Compound  Case  Method  Remark  Result
interstitial C at the Σ3 (111)[1-10] symmetric tilt grain boundary in bcc Mo  one C atom per 0.17 nm² of boundary, pulled along its normal at 0 K with the lateral lattice held, 30-site bicrystal 4.5 Å across at its narrowest with boundaries 14 Å apart, strain counted from the clean bicrystal's length, tension positive  RPBE  a rearranged structure's, as it has already given way in part  normal traction at 18% strain 30.1 GPa; normal traction at 21% strain 32.4 GPa; normal traction at 22.5% strain 33.3 GPa; normal traction at 23.25% strain 33.8 GPa
Σ5 (210)[001] symmetric tilt grain boundary in fcc Cu  0 K tensile test along the boundary normal without Poisson contraction, 30-site bicrystal, smallest width 3.6 Å, boundary separation 12 Å, cutoff energy 450 eV, strain referenced to the pristine bicrystal length, tensile positive  RPBE  -  normal traction at 18% strain 14.8 GPa